Simulation summary

Y solute at the Σ13 (320)/[001] symmetrical tilt grain boundary of fcc Cu (substituting for Cu 2.7 Å from the boundary plane, one solute atom per 0.69 nm²) was studied in r2SCAN meta-GGA (remark: this method missed its lab check), where its segregation energy from substitutional solution in bulk copper (negative when the solute is bound) equals -1.43 eV.

Mo at the Cu/TaN coincidence phase boundary, (111) plane of Cu against the Ta-terminated (0001) plane of WC-type TaN (one solute atom per 0.66 nm², matched at 4:3 surface cells, rotated by 30°, TaN strained by -0.6% and -0.6%) was studied in RPBE (remark: not checked against measurements; an idealized interface, with no sites tried inside the TaN), where its lowest segregation energy, referenced to a substitutional site in bulk Cu (negative values favour segregation) equals -1.10 eV.